r²SCAN gives an O atom (of a hydroxyl; neighbours Ga at 1.88 Å (which has 4 O), In at 2.18 Å (6 O); H at 0.997 Å; 1.0 Å from the defect) at interstitial H (charge +1; as a hydroxyl; nearest metals Ga at 2.3 Å, In at 2.5 Å, In at 2.8 Å, In at 3.1 Å and Zn at 3.2 Å) in amorphous InGaZnO₄ cooled from the melt at 3 K/ps (remark: such values missed their lab check; a learned potential made the glass; the sign means little, as η is near 1) a quadrupole coupling C_Q of ¹⁷O of -4.82 MHz and a field-gradient asymmetry η of 0.93.